Calculated properties

Within AM05, rock-salt HfN in Fm-3m is found to have an average DOS within approximately ±0.2 eV of the Fermi level of 0.292 states/eV per atom and a mean Fermi velocity ⟨vF⟩ of 11.27 10⁵ m/s. A 2D sheet of WMoS3Se (uniaxial ΔL/L0 = +1.6% along the in-plane direction orthogonal to a shortest lattice vector) was studied in LDA, where its calculated bandgap energy equals 1.50 eV. hexagonal WMoCo6 in #187 was studied in PBE, where its average DOS within approximately ±0.2 eV of the Fermi level equals 0.713 states/eV per atom, its spin polarization near EF equals -15.46 % and its max. atomic spin moment ms equals 0.384 μ_B. Within r2SCAN+D3(BJ), AlB7P8 in Pmm2 is found to have a formation energy per atom of 0.09 eV/atom. Within HSE06, cubic NaMnH3 in #221 (+1.5% biaxial strain parallel to (111), zero out-of-plane strain) (remark: not the ground state) is found to have a calculated bandgap energy of 2.61 eV. orthorhombic TiWO5 in #51 was studied in PET-OMat-S (machine-learned potential) (remark: doubtful: it relaxed to a cell whose proportions differ from the given one's by over 8%), where its lowest ω_opt(Γ) (< 0 if imaginary) equals -408.8 cm⁻¹. Within PBE, hexagonal ZrSi2C3 in #186 is found to have a mean atomic volume of 12.4 Å^3/atom. hexagonal WVSe4 in #187 (ε = -2.25% along [1-100], all other strain components zero) was studied in LAK, where its net magnetization equals 0.16 μ_B/atom. hexagonal CoNi2Cu in #187 was studied in r2SCAN, where its net magnetization equals 0.81 μ_B/atom. Within PBEsol, trigonal Li2ClBr in #156 is found to have a lowest ω_opt(Γ) (< 0 if imaginary) of 56.12 cm⁻¹. trigonal TiMoSSe3 in #156 was studied in r2SCAN+rVV10, where its average DOS within approximately ±0.4 eV of the Fermi level equals 0.193 states/eV per atom. rhombohedral ScLaInAlO6 in #146 was studied in LDA (remark: doubtful), where its directionally averaged hole effective mass (harmonic mean) equals 2.021 m_0. A 2D sheet of Ge2MnSe4 was studied in PBEsol, where its average DOS within approximately ±0.2 eV of the Fermi level equals 0.341 states/eV per atom, its spin polarization near EF equals 11.95 % and its max. atomic spin moment ms equals 3.453 μ_B. Within PBE0, orthorhombic SnHfO4 in #65 (fixed SnGeO4 cell) is found to have a calculated lowest direct bandgap of 5.817 eV. orthorhombic Al2B2N3Sb in #38 was studied in MACE-MPA-0 (machine-learned potential) (remark: doubtful: it relaxed to a cell whose proportions differ from the given one's by over 8%), where its formation energy per atom equals -0.39 eV/atom. monoclinic YLuSi2O7 in #5 (-1.6% axial strain in the [001] direction) was studied in r2SCAN, where its mean atomic volume equals 12.8 Å^3/atom. Co2ZrSi2 in I4/mmm (+3% biaxial strain in the (001) plane, other dimensions held) was studied in r2SCAN (remark: doubtful: it includes the strain energy of another functional's geometry), where its E_strain equals 22.29 meV atom⁻¹. ZrSi in Fm-3m (on the lattice of ZrAs) was studied in SCAN, where its calculated bandgap energy equals 0.00 eV. As measured, unstrained ZrSi (B27, Pnma) has a band gap of 0 eV (metallic, no gap). monoclinic PtPdNi2Si4 in #6 was studied in LDA, where its mean atomic volume equals 13.1 Å^3/atom. Within PBEsol, Pb2ZrTiO6 in P4mm is found to have a mean atomic volume of 13.5 Å^3/atom. Within PBE, orthorhombic ZrTiSi4 in #22 (+2.25% [010]/[100] shear strain) is found to have an average DOS within approximately ±0.2 eV of the Fermi level of 0.365 states/eV per atom, an E_strain of 2.376 meV atom⁻¹ and a shear component of the stress tensor of 2.147 GPa. trigonal zirconium diselenide in #164 was studied in PBE+D3(BJ), where its mean atomic volume equals 24.3 Å^3/atom. Within MACE-MPA-0 (machine-learned potential), tetragonal La3TiAl2O9 in #123 is found to have a mean atomic volume of 11.5 Å^3/atom. monoclinic Ag2As2S3TeSe2 in #8 was studied in PBE, where its calculated bandgap energy equals 0.00 eV. A 2D sheet of Hf2ZrTi2S10 (uniaxial ΔL/L0 = +1% along the in-plane direction orthogonal to a shortest lattice vector) was studied in revPBE, where its ionisation energy equals 6.04 eV. Within vdW-DF-cx, tetragonal Fe5Co2PdNi2 in #123 (P = 6 GPa) is found to have a net magnetization of 1.87 μ_B/atom. Within r2SCAN, trigonal Zn6SSe3Te2 in #156 is found to have a mean atomic volume of 24.1 Å^3/atom. rhombohedral Ga7P5As2 in #160 was studied in PBE, where its CBM effective mass equals 0.08 m_0. Within HSE06@PBE, orthorhombic In2Ga2AlN5 in #44 is found to have a calculated bandgap energy of 1.56 eV. Within vdW-DF-cx, rhombohedral Al5PAs4 in #160 is found to have a CBM effective mass of 0.32 m_0. A 2D sheet of MoReS2Te2 (uniaxial strain of -1.2% parallel to the shortest primitive vector) was studied in PBEsol, where its average DOS within approximately ±0.2 eV of the Fermi level equals 0.451 states/eV per atom, its E_strain equals 1.553 meV atom⁻¹ and its 2D uniaxial stress σ (positive in tension) equals -1.329 N/m. AuSi4 in Ccce was studied in PBE, where its DOS(EF) equals 0.403 states/eV per atom.